- In4Al2P3Sb3 (Cm, No. 8), -1.5% biaxial strain in the (001) plane: PET-OMat-S (machine-learned potential) mean atomic volume 28.4 Å^3/atom
- Cr4ZrVC4 (C2/m, No. 12): DFT-PBE calculated bandgap 0.00 eV
- MoO2 (molybdenum dioxide) (I4/m, No. 87): DFT-PBE N(E) within ~0.4 eV of EF 0.439 states/eV per atom, spin polarization near the Fermi level 68.98 %, largest atomic spin magnetic moment 1.797 μ_B, ΔE relative to the rutile structure 96.39 meV/atom
- GeSiO4 (C2, No. 5), at 3 GPa: PET-MAD-S 1.6 (machine-learned potential) mean atomic volume 13.9 Å^3/atom
- CrNbS2O10 (P4, No. 75), +3% uniaxial strain along [100]: DFT-PBE (remark: doubtful) N(E) within ~0.4 eV of EF 0.267 states/eV per atom, spin polarization near the Fermi level 49.31 %
- Sr3ZrRhO7 (I4mm, No. 107): DFT-r2SCAN calculated bandgap 0.00 eV
- WMoN2 (P3m1): SevenNet-0 (machine-learned potential) (remark: without LO-TO splitting) highest optical phonon frequency at Γ 672 cm⁻¹
- TiZr3O8 (I4/mmm), on the lattice of HfZr3O8: DFT-HSE06 calculated smallest direct gap 3.189 eV
- Ti2PtZn (P4/mmm, No. 123): MACE-MPA-0 (machine-learned potential) elastic constant C11 134.7 GPa, elastic constant C12 141.9 GPa, elastic constant C13 112.7 GPa, elastic constant C33 176.6 GPa, elastic constant C44 70.25 GPa
- stannite CuZn2GaSe4: DFT-r2SCAN calculated bandgap 1.05 eV
- SrPbTi2O6 (P4/mmm), +1.5% biaxial strain in the (001) plane, other dimensions held: DFT-r2SCAN nearest-neighbor distance averaged over all atoms 2.140 angstrom, smallest first-neighbour distance of strontium 2.774 angstrom, maximum distance from Sr to its first-shell neighbors 2.817 angstrom
- Co2InSb (P21, No. 4): DFT-PBE net spin moment 0.37 μ_B/atom
- CaCuO2 (P4/mmm): PET-OMat-S (machine-learned potential) elastic constant C44 35.44 GPa, ν_VRH 0.282, aggregate compressional wave velocity VP 6.683 km s⁻¹, transverse wave speed cT in a polycrystalline solid 3.683 km s⁻¹, Debye temperature (elastic) 533.5 K
- InAlAsSb (R3m, No. 160): DFT (LDA) (remark: doubtful: the gap is so narrow that the bands may be crossed or inverted) calculated bandgap 0.10 eV
- CoPt3Ge2Si2 (Pm, No. 6): WC N(E) within ~0.2 eV of EF 0.294 states/eV per atom
- CeB6 (Pm-3m): revPBE+U largest atomic spin magnetic moment 0.692 μ_B; vs observed: ordered moment 0.7 μB (CaB6 type, for Ce, 1.3 K)